Computed values

amorphous SiO2 with 4.1 OH per nm², etch step (*O)SiF3 + H2O(g) → *OH + SiF3(OH)(g) (H2O breaking the last Si-O back bond; once the site has reacted with 2 HF), at a site where one Si atom starts bonded to F at 1.56, F at 1.57, F at 1.57, O at 1.60 Å, 1.45 nm² cell
functional: r2SCAN+rVV10
remark: one patch of a glass that a learned potential made; one site of one small amorphous model; the surface is metastable, as it has a lower form
Si-O distance at the transition state (a bond that the reaction forms): 1.71 Å
O-H distance at the transition state (a bond that the reaction forms): 1.19 Å
O-H distance at the transition state (a bond that the reaction breaks): 1.24 Å
Si-O distance at the transition state (a bond that the reaction breaks): 1.90 Å
lower bound on the transition state's imaginary frequency: 1060 cm-1

interstitial F in amorphous InGaZnO4 (cooled at 3 K/ps), at a site where it rests at charge -1 as a fluoride ion, with F bonded to Ga at 2.08 Å, Zn at 2.15 Å, Zn at 2.17 Å, Fermi level at the conduction band minimum, against ½F2
functional: HSE06 hybrid DFT
remark: a learned potential made the glass; not checked against measurements; one site in one model
formation energy (charge -1): -3.17 eV